Calculations on La2InGa2 [C2/m] with DFT (r2SCAN) yield a mean La Bader volume of 26.4 Å^3, a mean In Bader volume of 27.0 Å^3 and a mean Ga Bader volume of 26.4 Å^3.
With DFT (r2SCAN), we obtain for Ni2Sc5Te [No. 140] a mean Sc Bader volume of 13.9 Å^3, a mean Ni Bader volume of 25.9 Å^3 and a mean Te Bader volume of 37.8 Å^3.
Calculations on PtHfSi2 [No. 63] with DFT (r2SCAN) yield a mean Hf Bader volume of 14.2 Å^3, a mean Pt Bader volume of 25.0 Å^3 and a mean Si Bader volume of 12.7 Å^3.
Calculations on MoCuTeO6 [No. 113] with r2SCAN+U+rVV10 yield a mean Cu Bader volume of 9.4 Å^3, a mean Mo Bader volume of 10.0 Å^3, a mean Te Bader volume of 15.1 Å^3 and a mean O Bader volume of 13.5 Å^3.
With r2SCAN+rVV10, we obtain for C17H11N5O2 [No. 2] a mean C Bader volume of 9.9 Å^3, a mean H Bader volume of 6.1 Å^3, a mean O Bader volume of 16.6 Å^3 and a mean N Bader volume of 12.4 Å^3.
Calculations on MoNa3O3N [No. 31] with DFT (r2SCAN) yield a mean Na Bader volume of 9.2 Å^3, a mean Mo Bader volume of 12.2 Å^3, a mean O Bader volume of 20.9 Å^3 and a mean N Bader volume of 22.4 Å^3.
With DFT (r2SCAN), we obtain for LaPd6Cu6 [Immm] a mean La Bader volume of 18.9 Å^3, a mean Pd Bader volume of 16.8 Å^3 and a mean Cu Bader volume of 11.7 Å^3.
With DFT (r2SCAN), we obtain for RuAsO4 [No. 109] a mean Ru Bader volume of 11.3 Å^3, a mean As Bader volume of 6.8 Å^3 and a mean O Bader volume of 10.6 Å^3.
With DFT (r2SCAN), we obtain for Ag2Mo2O11Se2 [No. 15] a mean Ag Bader volume of 18.3 Å^3, a mean Mo Bader volume of 9.1 Å^3, a mean Se Bader volume of 14.4 Å^3 and a mean O Bader volume of 13.5 Å^3.
With DFT (r2SCAN), we obtain for TaLi2O3 [No. 71] a mean Li Bader volume of 2.8 Å^3, a mean Ta Bader volume of 10.1 Å^3 and a mean O Bader volume of 13.0 Å^3.
Calculations on Pd4Yb3 [No. 148] with DFT (r2SCAN) yield a mean Yb Bader volume of 15.3 Å^3 and a mean Pd Bader volume of 23.6 Å^3.
With DFT (r2SCAN), we obtain for Ir2CrNa2S6 [No. 12] a mean Na Bader volume of 9.4 Å^3, a mean Cr Bader volume of 10.0 Å^3, a mean Ir Bader volume of 15.5 Å^3 and a mean S Bader volume of 25.3 Å^3.
Calculations on Ti2PdBi [P-3m1] with r2SCAN+rVV10 yield a mean Ti Bader volume of 13.1 Å^3, a mean Pd Bader volume of 23.0 Å^3 and a mean Bi Bader volume of 34.4 Å^3.
Calculations on FePd5S [P4/mmm] with DFT (r2SCAN) yield a mean Fe Bader volume of 10.9 Å^3, a mean Pd Bader volume of 15.9 Å^3 and a mean S Bader volume of 14.2 Å^3.
With DFT (r2SCAN), we obtain for Sc5BS4 [No. 87] a mean Sc Bader volume of 10.6 Å^3, a mean B Bader volume of 21.9 Å^3 and a mean S Bader volume of 24.5 Å^3.
With r2SCAN+rVV10, we obtain for Pb2SiSe4 [No. 14] a mean Pb Bader volume of 26.6 Å^3, a mean Si Bader volume of 8.0 Å^3 and a mean Se Bader volume of 34.4 Å^3.
Calculations on InZnAu2 [No. 11] with DFT (r2SCAN) yield a mean Au Bader volume of 22.2 Å^3, a mean Zn Bader volume of 12.4 Å^3 and a mean In Bader volume of 18.6 Å^3.
Calculations on Co3NiB4 [Pm] with DFT (r2SCAN) yield a mean Co Bader volume of 8.7 Å^3, a mean Ni Bader volume of 8.8 Å^3 and a mean B Bader volume of 6.6 Å^3.
Calculations on CuTa4Ge [No. 124] with DFT (r2SCAN) yield a mean Ta Bader volume of 16.6 Å^3, a mean Cu Bader volume of 14.3 Å^3 and a mean Ge Bader volume of 17.3 Å^3.
Calculations on C8H11N9O5 [No. 11] with r2SCAN+rVV10 yield a mean C Bader volume of 7.6 Å^3, a mean H Bader volume of 4.8 Å^3, a mean O Bader volume of 17.8 Å^3 and a mean N Bader volume of 12.1 Å^3.
Calculations on Cs2GeH4 [No. 11] with r2SCAN+rVV10 yield a mean Cs Bader volume of 42.8 Å^3, a mean Ge Bader volume of 32.4 Å^3 and a mean H Bader volume of 14.7 Å^3.
Calculations on Al4PdIrSr2 [No. 38] with DFT (r2SCAN) yield a mean Sr Bader volume of 20.5 Å^3, a mean Ir Bader volume of 41.5 Å^3, a mean Pd Bader volume of 34.6 Å^3 and a mean Al Bader volume of 15.4 Å^3.
Calculations on AuNi4Ta [No. 216] with DFT (r2SCAN) yield a mean Ta Bader volume of 13.0 Å^3, a mean Ni Bader volume of 10.9 Å^3 and a mean Au Bader volume of 17.7 Å^3.
Calculations on Sn2AgKI6 [No. 146] with r2SCAN+rVV10 yield a mean K Bader volume of 22.2 Å^3, a mean Ag Bader volume of 21.3 Å^3, a mean Sn Bader volume of 25.8 Å^3 and a mean I Bader volume of 49.9 Å^3.
Calculations on RhLi2K3F9 [No. 164] with DFT (r2SCAN) yield a mean K Bader volume of 18.0 Å^3, a mean Li Bader volume of 3.1 Å^3, a mean Rh Bader volume of 10.2 Å^3 and a mean F Bader volume of 14.5 Å^3.
With DFT (r2SCAN), we obtain for Ga9La12Ge11 [No. 38] a mean La Bader volume of 23.7 Å^3, a mean Ga Bader volume of 22.7 Å^3 and a mean Ge Bader volume of 25.9 Å^3.
With DFT (r2SCAN), we obtain for AuNbTiHf [No. 99] a mean Hf Bader volume of 15.8 Å^3, a mean Ti Bader volume of 12.0 Å^3, a mean Nb Bader volume of 20.6 Å^3 and a mean Au Bader volume of 24.6 Å^3.
With r2SCAN+rVV10, we obtain for C11H10ClN3O [No. 2] a mean C Bader volume of 9.7 Å^3, a mean H Bader volume of 6.0 Å^3, a mean O Bader volume of 18.1 Å^3, a mean N Bader volume of 12.3 Å^3 and a mean Cl Bader volume of 29.7 Å^3.
With r2SCAN+U, we obtain for NaGeWO5 [No. 15] a mean Na Bader volume of 8.8 Å^3, a mean Ge Bader volume of 7.9 Å^3, a mean W Bader volume of 9.5 Å^3 and a mean O Bader volume of 15.1 Å^3.
Calculations on C20H10ClFN2O [No. 2] with r2SCAN+rVV10 yield a mean C Bader volume of 9.7 Å^3, a mean H Bader volume of 6.6 Å^3, a mean O Bader volume of 19.4 Å^3, a mean N Bader volume of 13.1 Å^3, a mean Cl Bader volume of 29.1 Å^3 and a mean F Bader volume of 16.0 Å^3.
With DFT (r2SCAN), we obtain for FeHfB2 [No. 62] a mean Hf Bader volume of 12.0 Å^3, a mean Fe Bader volume of 11.1 Å^3 and a mean B Bader volume of 9.2 Å^3.
Calculations on MoPt2GeSi2 [Pmc21] with DFT (r2SCAN) yield a mean Mo Bader volume of 14.7 Å^3, a mean Pt Bader volume of 19.1 Å^3, a mean Ge Bader volume of 13.4 Å^3 and a mean Si Bader volume of 12.2 Å^3.